Calculated properties

formula; symmetry; theory; volume [Å³ per atom]
In2Nb3ZrC2; P3m1; r2SCAN; 16